1. monoclinic zinc tetraphosphide (P21/c, monoclinic): r²SCAN mean atomic volume 18.4 Å^3/atom
2. BaSb2O6 (P-31m): r²SCAN+rVV10 G-modulus 44 GPa, elastic modulus (E) 116 GPa
3. rhombohedral copper(I) borate (R32, rhombohedral): r²SCAN+rVV10 mean atomic volume 10.1 Å^3/atom
4. tetragonal BaHgGe2O6 (P42/n, tetragonal): r²SCAN density ρ 5.55 g/cc, formation energy with respect to competing phases 99 meV per atom, crystal binding energy relative to isolated atoms 4.52 eV atom⁻¹
5. rhombohedral Ba3SrO3 (R3m, rhombohedral): r²SCAN formation enthalpy -2.34 eV atom⁻¹
6. orthorhombic ScHf3N5 (Cmcm, orthorhombic): r²SCAN+rVV10 density ρ 10.24 g/cc, formation energy with respect to competing phases 21 meV per atom, crystal binding energy relative to isolated atoms 7.36 eV atom⁻¹
7. monoclinic ScRu3Au (Cm, monoclinic): the learned potential PET-MAD, at its own relaxed structure and not DFT's MLIP-relaxed volume 15.88 Å^3/atom, MLFF-predicted E_form after MLFF relaxation -0.285 eV atom⁻¹, MLIP energy above competing phases (MLIP-relaxed structures) 112 meV per atom
8. PbHfF6 (Cmme), (201) surface: r²SCAN IP 8.59 eV
9. cubic Ti2Fe2C (Fd-3m, cubic), double counting: fixed, bands: pbesol, kelvin: 600: PBEsol+DMFT at 600 K with a fixed double counting, paramagnetic paramagnetic DMFT band gap 0.0 eV, DMFT mass enhancement 1/Z 2.17, Sommerfeld parameter γ per f.u. in dynamical mean-field theory (DMFT) 33.9 mJ/(mol K²), max. long-lived local moment mz (DMFT, PM phase) 1.13 μ_B, highest DMFT-calculated instantaneous local moment along the quantization axis 2.11 μ_B
10. trigonal bismuth sesquioxide (P32, trigonal): r²SCAN G-modulus 12 GPa, elastic modulus (E) 31 GPa [lab value: Bi2O3 (β (tetragonal)): Young's modulus = 90 GPa (490 nm film on fused quartz, (021) oriented, nanoindentation)]
11. trigonal InTiO (P321, trigonal): r²SCAN formation enthalpy -1.82 eV atom⁻¹
12. orthorhombic indium(I) tetraiodoindate(III) (Pnna, orthorhombic): DD-r²SCANH with spin-orbit coupling calculated VBM–CBM gap 2.92 eV